Simulation summary

orthorhombic Ag2SbTe2Se (Cmc21, no. 36) by r2SCAN-L (remark: doubtful: it includes the strain energy of another functional's geometry) -> E_form -0.05 eV per atom